aqueous [Ga(C6H12NO4)(H2O)2]²⁺, octahedral, singlet, ligand bound by 2 alcohol OH, 1 amine N and 1 carboxyl O, protonated at coordinated alcohol O ×2; ligand, in any protonation state: bicinate by B3LYP-D4/C-PCM with no outer waters → gallium–carboxyl oxygen bond length 1.927 Å, interatomic distance between Ga and the ligand's alcohol OH 2.041 Å, distance from the Ga center to the coordinated amine nitrogen 2.080 Å, shortest bond distance between gallium and an aqua ligand 1.977 Å, maximum Ga–O(water) bond length 2.021 Å